Calculated properties

crystal & space group & case & functional & remark & result \\
\hline
rutile (TiO2) & - & Cu dopant on a Ti site, net spin 4 μB at charge +1 and 3 μB at charge 0 & DD-r2SCAN & the same atoms are lower as another defect; depends on the cell's size; the host also self-traps holes; such values missed their lab check & vertical optical transition energy for hole ionization at q = +1 1.66 eV \\
NH2/NH-terminated β-Si3N4(0001) with 6.0 NH2 nm⁻² and 6.0 NH nm⁻² & - & V atom (in C6H14O3V; bonded to 3 O, and to N of the surface) of the adsorbed product of the step N-H* + VO(OiPr)3 → N-VO(OiPr)2* + iPrOH, coverage 0.67 per nm² & HSE06 ΔSCF on r2SCAN+rVV10 geometries & not checked against measurements; the product may have lower forms; less sure, as electrons probably drifted into a level that the hole pulls down; less sure for a transition metal in a compound & core-level V 2p3/2 binding-energy shift (relative to V bonded to 4 O in gaseous VO(OiPr)3) -1.92 eV \\
reaction Rh(C2H4)2Cp(g) + 1/2 CH3OH(g) → Rh(s) + CpH(g) + 2 C2H4(g) + 1/2 HCHO(g) & - & - & r2SCAN+rVV10//rev-vdW-DF2 & this method missed its lab check, putting depositions too far uphill & electronic contribution to the reaction energy 1.14 eV; Δ_rG at 200 °C, p_i = 1 bar for every gas -0.51 eV; Δ_rG at 300 °C, p_i = 1 bar for every gas -0.82 eV; Δ_rG at 400 °C, p_i = 1 bar for every gas -1.12 eV \\
HfO2 with the monoclinic P21/c structure, Sc acceptors on 6.25% of the cation sublattice, O-site vacancies (1.56%) providing charge compensation & - & clamped to the polar phase's (001) plane at -2% biaxial strain, in its own lowest orientation, one quasi-random Hf30Sc2O63 cell & HSE06 on r2SCAN+rVV10 geometries & not checked against measurements & HOMO offset relative to the polar Pca2_1 film, with levels aligned at the anions -0.14 eV; CBO with respect to the polar Pca21 film, aligned at the anions 0.10 eV \\
amorphous Ga-Zn oxide (Ga:Zn = 1:2) & - & Zn atom (bonded to 5 O; to 4 O without the defect; 3.46 Å from the defect) at an O vacancy (charge +2; the missing O was bonded to 1 Ga and 3 Zn; nearest metals Ga at 1.8 Å, Zn at 2.2 Å, Zn at 2.3 Å, Zn at 2.3 Å and Zn at 3.1 Å) & HSE06 on r2SCAN geometries & such values missed their lab check; a learned potential made the glass & zinc-67 quadrupolar coupling C_Q 15.5 MHz \\
Ge & P63/mmc & hexagonal-diamond structure, in tension along [0001], other stresses relaxed & RPBE & the same calculation in r2SCAN missed its lab check & ideal tensile strength (first maximum of the true stress) 11.1 GPa \\
manganese at the Σ9 (221)[1-10] symmetric tilt grain boundary in bcc molybdenum & - & substituting on the most open Mo site, one solute atom per 0.89 nm² & DFT-r2SCAN & this method missed its lab check & dopant or impurity segregation energy, bulk Mo substitutional site as zero (negative if trapped) -0.34 eV \\
Al1 Sc1 & Pm-3m & Ag diffusing by the vacancy mechanism, on Al's site, paired with a vacancy of Al & DFT-r2SCAN & not checked against measurements & E_b(solute–vacancy), with E_b > 0 for attraction -0.02 eV \\